r2SCAN+rVV10 gives (cyclopentadienyl)tris(dimethylamido)hafnium adsorbed on bare amorphous HfO2 (1.19 nm² cell) (remark: crowded by its periodic images; one patch of a glass that a learned potential made) a difference in cell dipole moment, after minus before adsorption (positive if its positive end points outward) of 0.51 e Å, an adsorption-energy ZPE correction of 0.21 eV and an adsorption entropy from harmonic vibrational frequencies at 250 °C and 1 bar of -305 J/(mol K). rev-vdW-DF2//r2SCAN+rVV10 gives the reaction [C2H6N]* + RuCpEt(CO)2 → [C2H6N]Ru(C5H5)Et(CO)* + CO (RuCpEt(CO)2 = dicarbonyl(cyclopentadienyl)(ethyl)ruthenium) at a full inhibitor layer of bis(dimethylamino)dimethylsilane (bound by SiMe2(NMe2)2 → SiC4H12N* + C2H6N*; 1.1 per nm²), less one molecule per cell, on bare TiN(100) slab (1.78 nm² cell) (remark: not checked against measurements; an unconfirmed saddle) an apparent activation energy relative to the separated reactants of 1.52 eV and an E_TS − E_IS, with the adsorbed state as initial state (IS) of 2.33 eV. transition-state theory on rev-vdW-DF2//r2SCAN+rVV10 gives the reaction WF6 → WF5* + F* at a full inhibitor layer of butanethiol (bound by BuSH → C4H9S* + ½ H2; 6.1 per nm²), less one molecule per cell, on bare W(110) surface (1.48 nm² cell, gas at 10 Pa) (remark: not checked against measurements; a lower path may exist; from a constrained structure, not a true saddle; the inhibitors move aside, over an unknown barrier; the reference layer relaxed to a lower form; the top may be a constrained point on the way into the layer; with estimated vibrations) an Arrhenius activation energy for reaction from the adsorbed state (400 °C) of 1.09 eV, a log10[k(400 °C)/s⁻¹] for the adsorbed precursor state reacting of 6.2, a base-10 logarithm of the reverse rate coefficient in s⁻¹ at 400 °C of 1.6 and a log10 of the forward rate per site in s⁻¹ at 400 °C, ignoring the reverse reaction of 2.7. transition-state theory on ωB97M-V//r2SCAN+rVV10 predicts that HfCl4 adsorbed on a full inhibitor layer of benzoic acid (bound by PhCOOH + OH* → C7H5O2* + H2O; 3.4 per nm²) on amorphous SiO₂ with 4.1 OH/nm² (1.45 nm² cell) (remark: not checked against measurements; one patch of a glass that a learned potential made; the slab has a lower form; with estimated vibrations) has an Arrhenius activation energy of molecular desorption at 250 °C of 1.13 eV, a log10(k_des/s⁻¹) for molecular desorption at 150 °C of 4.5, a log10(k_des/s⁻¹) for molecular desorption at 250 °C of 7.1 and a log10(k_des/s⁻¹) for molecular desorption at 350 °C of 8.8. r2SCAN+rVV10 predicts that the reaction C4H7O2* → C3H7* + CO2 at a full inhibitor layer of butanoic acid (bound by nPrCOOH → C4H7O2* + ½ H2; 6.1 per nm²) on bare Cu(111) surface (1.48 nm² cell) (remark: this method missed its lab check on layers' densities and losses; the gaseous product is hardly bound there) has a reaction energy with products adsorbed of 2.32 eV.